{"compound": "cleavage of iodine from surface-bound AlH2I, with AlH2 and I both staying adsorbed, on Al3Ta(110) terminated by aluminum", "method": "rev-vdW-DF2", "remark": "this method missed its lab check", "activation energy from the adsorbed reactant [eV]": 0.49, "ETS − E(gas-phase reactant) [eV]": -1.79}
{"compound": "dissociation of Al(CH3CH(CH2)CH3)Cl* into AlCl* and CH3CH(CH2)CH3* on Al/Rh-terminated RhAl(110)", "method": "rev-vdW-DF2", "remark": "this method puts whole depositions too far uphill", "ΔrE for separately adsorbed species [eV]": 0.03}
{"compound": "Si-CH3-terminated amorphous SiO2 (4.1 groups per nm²)", "system": "reaction Ru(tmm)(CO)3 → RuC7H6O3(CH3)* (in which the surface's Si-C bond parts, with what it took from the surface in brackets; Ru(tmm)(CO)3 = tricarbonyl(trimethylenemethane)ruthenium), lateral cell area 1.45 nm², under 10 Pa of gas", "method": "transition-state theory on optB88-vdW//r2SCAN+rVV10", "remark": "r2SCAN+rVV10 missed its lab check on sticking probabilities; may include the release of crowding strain; one patch of a glass that a learned potential made; the saddle may be that of another motion; the slab may have a lower form; with estimated vibrations", "log10 of the surface reaction rate constant relative to the adsorbed state, k in s⁻¹, T = 250 °C": -18.5}
{"compound": "scandium trialuminide", "space_group": "Pm-3m", "system": "free-standing (111) slab, 3.07 nm thick,, 13-monolayer film, J ∥ [1-21], 300 K", "method": "PBEsol on rescaled r2SCAN geometries", "remark": "not checked against measurements", "ballistic conductance per unit width [G₀/nm]": 14.6, "ballistic conductance normalised to cross-sectional area [×10¹⁵ S/m²]": 0.369, "ratio of ballistic conductance per cross-sectional area to that of the bulk": 0.652, "CRTA conductivity divided by the bulk value at identical τ": 0.459}